Computed values

methylated amorphous SiO2 (a model of SiOCH), with 2.8 Si-CH3 and 1.4 OH per nm², reaction OH* + imidazole → N2C3H3* + H2O, 1.45 nm² cell, gas at 10 Pa
functional: transition-state theory on ωB97M-V//r2SCAN+rVV10
remark: not checked against measurements; one patch of a glass that a learned potential made; the slab may have a lower form
Arrhenius activation energy of desorption of the gaseous product (250 °C): 0.38 eV
log10 of the rate constant of desorption of the gaseous product in s⁻¹ (250 °C): 11.4